{"compound": "Cd2Cs", "space_group": "P4/nmm", "system": "temperature: 100", "method": "PET-OMat, anharmonic (SCPH), on a structure that the potential relaxed and DFT didn't", "static frequency of the softest supercell mode at 100 K from SCPH with an MLIP [cm^-1]": 13, "SCPH static frequency of the lowest cell-doubling phonon at 100 K with an MLIP [cm^-1]": 13, "static frequency of the lowest Γ-point optical phonon at 100 K from SCPH with a machine-learned potential [cm^-1]": 25, "lattice anharmonicity σ for thermal plus zero-point displacements at 100 K by SCPH with a machine-learning force field": 0.31, "MLIP-based SCPH volume V at T = 100 K [Å³ per atom]": 43.07, "MLIP-based SCPH lattice vibrational free energy at 100 K [meV atom⁻¹]": -9.7}